{"formula": "monoclinic Hf2Br6Cl", "sg": "C2", "case": "gap: HSE06, wavelength: 589, thickness: 500", "xc": "r2SCAN+rVV10 with independent particles and HSE06's gap", "electronic permittivity by independent particles": 4.96}
{"formula": "Cs3LaF6", "sg": "P-31c", "xc": "r2SCAN meta-GGA", "density [g/cm³]": 3.77, "energy above competing phases [meV/atom]": 50, "cohesive energy [eV/atom]": 4.62}
{"formula": "BaRu2B2", "sg": "Fddd", "xc": "r2SCAN meta-GGA", "calculated band gap [eV]": 0.0}
{"formula": "Cr4CoAs4", "sg": "I4/m", "xc": "DFT (PBEsol)", "density [g/cm³]": 7.62, "states at Fermi level [per eV per atom]": 1.01}